| Compound | System | Method | Remark | Result |
|---|---|---|---|---|
| a-SiO₂ slab with 4.1 surface OH per nm² | reaction O-[C3H9Si]* + MoCl5 → O-MoCl4* + [C3H9Si]Cl at a full inhibitor layer of (dimethylamino)trimethylsilane (bound by SiMe3(NMe2) + H* → SiC3H9* + C2H7N; 2.8 per nm²), supercell area 1.45 nm², p_gas = 10 Pa | transition-state theory on r2SCAN+rVV10 | not checked against measurements; one patch of a glass that a learned potential made; the slab has a lower form; with estimated vibrations | Arrhenius E_a of the reaction from the adsorbed state at 400 °C 1.65 eV; log10 of the first-order pre-exponential factor for reaction of the adsorbed species in s⁻¹ at 400 °C 12.2; base-10 logarithm of the unimolecular rate constant from the adsorbed state in s⁻¹ at 400 °C -0.2; log10 k_r (reverse reaction, k_r in s⁻¹) at 400 °C 3.2; lg of the reactive collision probability at the surface at 400 °C -13.6 |
| bare Cu(111) surface | reaction RuO4 → RuO3* + O* at a full inhibitor layer of butanoic acid (bound by nPrCOOH → C4H7O2* + ½ H2; 6.1 per nm²), less one molecule per cell,, supercell area 1.48 nm², p_gas = 10 Pa | transition-state theory on rev-vdW-DF2//r2SCAN+rVV10 | not checked against measurements; from a constrained structure, not a true saddle; the adsorbed precursor is ionized, so this holds only at about one per cell; the inhibitors move aside, over an unknown barrier; the rate leaves out the wait in a deeper state, so may be far too fast; the top may be a constrained point on the way into the layer; with estimated vibrations | Arrhenius E_a of the reaction from the adsorbed state at 250 °C 0.33 eV; base-10 logarithm of the unimolecular rate constant from the adsorbed state in s⁻¹ at 250 °C 8.9 |
| bare Ru(0001) | reaction Hf(NEtMe)4 → C12H31HfN4* + H* (by C-H scission; Hf(NEtMe)4 = tetrakis(ethylmethylamido)hafnium) at a full inhibitor layer of trimethoxy(propyl)silane (bound by Si(nPr)(OMe)3 → SiC6H15O3* + ½ H2; 1.9 per nm²), 1.57 nm² cell, gas at 10 Pa | transition-state theory on optB88-vdW//r2SCAN+rVV10 | not checked against measurements; an unconfirmed saddle; the inhibitors move aside, over an unknown barrier; with estimated vibrations | Arrhenius E_a of the reaction from the adsorbed state at 250 °C 1.15 eV; base-10 logarithm of the unimolecular rate constant from the adsorbed state in s⁻¹ at 250 °C -1.3; log10 k_r (reverse reaction, k_r in s⁻¹) at 250 °C 6.6; lg of the reactive collision probability at the surface at 250 °C -11.8 |
| bare TiN(100) slab | reaction MoCl5 → MoCl4* + Cl* at a full inhibitor layer of CF3COOH (bound by CF3COOH → C2O2F3* + ½ H2; 5.6 per nm²), supercell area 1.78 nm², p_gas = 10 Pa | transition-state theory on r2SCAN+rVV10 | not checked against measurements; from a constrained structure, not a true saddle; with estimated vibrations | Arrhenius E_a of the reaction from the adsorbed state at 400 °C 2.30 eV; log10 of the first-order pre-exponential factor for reaction of the adsorbed species in s⁻¹ at 400 °C 10.8; base-10 logarithm of the unimolecular rate constant from the adsorbed state in s⁻¹ at 400 °C -6.5; lg of the reactive collision probability at the surface at 400 °C -21.7 |
| hydroxylated monoclinic ZrO2(-111), with 4.5 bridging OH per nm² | reaction O-H* + MoO2Cl2 → O-MoO2Cl* + HCl at a full inhibitor layer of bis(dimethylamino)dimethylsilane (bound by SiMe2(NMe2)2 + H* → SiC4H12N* + C2H7N; 2.3 per nm²), less one molecule per cell,, 1.33 nm² cell, gas at 10 Pa | transition-state theory on optB88-vdW//r2SCAN+rVV10 | not checked against measurements; from a constrained structure, not a true saddle; the true top may be higher; with estimated vibrations | Arrhenius E_a of the reaction from the adsorbed state at 400 °C 0.65 eV; base-10 logarithm of the unimolecular rate constant from the adsorbed state in s⁻¹ at 400 °C 8.4; log10 k_r (reverse reaction, k_r in s⁻¹) at 400 °C 8.6; lg of the reactive collision probability at the surface at 400 °C 0.0 |
| a-HfO₂ slab with 6.7 surface OH per nm² | reaction O-H* + HfCp(NMe2)3 → O-Hf(C5H5)(NMe2)2* + HNMe2 (HfCp(NMe2)3 = (cyclopentadienyl)tris(dimethylamido)hafnium) at a full inhibitor layer of acetylacetone (enol) (bound by Hacac + OH* → C5H7O2* + H2O; 3.3 per nm²), supercell area 1.19 nm², p_gas = 10 Pa | transition-state theory on ωB97M-V//r2SCAN+rVV10 | not checked against measurements; a higher saddle may lie on the way; a surface atom is drawn up, over an unknown barrier; an unconfirmed saddle; one patch of a glass that a learned potential made; with estimated vibrations | Arrhenius E_a of the reaction from the adsorbed state at 250 °C 2.44 eV; base-10 logarithm of the unimolecular rate constant from the adsorbed state in s⁻¹ at 250 °C -15.4; log10 k_r (reverse reaction, k_r in s⁻¹) at 250 °C 4.7; lg of the reactive collision probability at the surface at 250 °C -27.2 |
| β-Si₃N₄(0001) surface terminated with 6.0 OH nm⁻² and 6.0 NH nm⁻² | reaction O-H* + Ru(EtCp)2 → O-Ru(EtCp)* + EtCpH (Ru(EtCp)2 = bis(ethylcyclopentadienyl)ruthenium) at a full inhibitor layer of bis(dimethylamino)dimethylsilane (bound by SiMe2(NMe2)2 + H* → SiC4H12N* + C2H7N; 2.0 per nm²), less one molecule per cell,, supercell area 1.50 nm², p_gas = 10 Pa | transition-state theory on HSE06-D3(BJ)//r2SCAN+rVV10 | not checked against measurements; from a constrained structure, not a true saddle; the slab has a lower form; with estimated vibrations | Arrhenius E_a of the reaction from the adsorbed state at 250 °C 1.48 eV; base-10 logarithm of the unimolecular rate constant from the adsorbed state in s⁻¹ at 250 °C -1.1; lg of the reactive collision probability at the surface at 250 °C -16.2 |
| bare W(110) | reaction Mo(cht)(CO)3 → C10H7MoO3* + H* (by C-H scission; Mo(cht)(CO)3 = tricarbonyl(cycloheptatriene)molybdenum) at a full inhibitor layer of acetylacetone (enol) (bound by Hacac → C5H7O2* + ½ H2; 2.7 per nm²), less one molecule per cell,, 1.48 nm² cell, gas at 10 Pa | transition-state theory on r2SCAN+rVV10 | not checked against measurements; with estimated vibrations | Arrhenius E_a of the reaction from the adsorbed state at 250 °C 0.50 eV; log10 of the first-order pre-exponential factor for reaction of the adsorbed species in s⁻¹ at 250 °C 13.1; base-10 logarithm of the unimolecular rate constant from the adsorbed state in s⁻¹ at 250 °C 8.3; log10 k_r (reverse reaction, k_r in s⁻¹) at 250 °C 6.4; lg of the reactive collision probability at the surface at 250 °C 0.0 |
| amorphous TiO2 with 4.1 OH per nm² | reaction C4H9S* + H2O → BuSH + OH* at a full inhibitor layer of butanethiol (bound by BuSH + OH* → C4H9S* + H2O; 2.7 per nm²), 1.46 nm² cell, gas at 10 Pa | transition-state theory on HSE06-D3(BJ)//r2SCAN+rVV10 | r2SCAN+rVV10 missed its lab check on layers' densities and losses; one patch of a glass that a learned potential made | Arrhenius E_a of the reaction from the adsorbed state at 250 °C 0.50 eV; base-10 logarithm of the unimolecular rate constant from the adsorbed state in s⁻¹ at 250 °C 7.6; log10 k_r (reverse reaction, k_r in s⁻¹) at 250 °C 7.0; Arrhenius activation energy for desorption of the gaseous product at 250 °C 0.93 eV; decadic logarithm of the rate constant for release of the gaseous product from the surface in s⁻¹ at 250 °C 8.3; lg of the reactive collision probability at the surface at 250 °C -2.3 |
| a-Al₂O₃ slab with 7.2 surface OH per nm² | reaction O-H* + MoCl5 → O-MoCl4* + HCl at a full inhibitor layer of butyltrihydroxysilane (bound by Si(nBu)(OH)3 + OH* → SiC4H11O3* + H2O; 3.6 per nm²), less one molecule per cell,, supercell area 1.11 nm², p_gas = 10 Pa | transition-state theory on HSE06-D3(BJ)//r2SCAN+rVV10 | not checked against measurements; an unconfirmed saddle; one patch of a glass that a learned potential made; the reference layer relaxed to a lower form; the slab has a lower form; with estimated vibrations | Arrhenius E_a of the reaction from the adsorbed state at 400 °C 0.18 eV; base-10 logarithm of the unimolecular rate constant from the adsorbed state in s⁻¹ at 400 °C 11.8; lg of the reactive collision probability at the surface at 400 °C 0.0 |
| amorphous MoO₃ with an OH density of 4.1 nm⁻², as a model of native Mo oxide | reaction O-H* + HfCl4 → O-HfCl3* + HCl at a full inhibitor layer of aniline (bound by aniline + OH* → C6H6N* + H2O; 2.7 per nm²), less one molecule per cell,, supercell area 1.46 nm², p_gas = 10 Pa | transition-state theory on HSE06-D3(BJ)//r2SCAN+rVV10 | not checked against measurements; from a constrained structure, not a true saddle; one patch of a glass that a learned potential made; with estimated vibrations | Arrhenius E_a of the reaction from the adsorbed state at 250 °C 0.50 eV; base-10 logarithm of the unimolecular rate constant from the adsorbed state in s⁻¹ at 250 °C 8.3; lg of the reactive collision probability at the surface at 250 °C 0.0 |
| bare Mo(110) surface | reaction Ru(tmm)(CO)3 → C7H5O3Ru* + H* (by C-H scission; Ru(tmm)(CO)3 = tricarbonyl(trimethylenemethane)ruthenium) at a full inhibitor layer of pyridine (bound by pyridine → C5H4N* + ½ H2; 4.6 per nm²), less one molecule per cell,, supercell area 1.54 nm², p_gas = 10 Pa | transition-state theory on r2SCAN+rVV10 | not checked against measurements; the inhibitors move aside, over an unknown barrier; with estimated vibrations | Arrhenius E_a of the reaction from the adsorbed state at 250 °C 0.92 eV; log10 of the first-order pre-exponential factor for reaction of the adsorbed species in s⁻¹ at 250 °C 10.6; base-10 logarithm of the unimolecular rate constant from the adsorbed state in s⁻¹ at 250 °C 1.8; log10 k_r (reverse reaction, k_r in s⁻¹) at 250 °C 0.9; lg of the reactive collision probability at the surface at 250 °C -11.2 |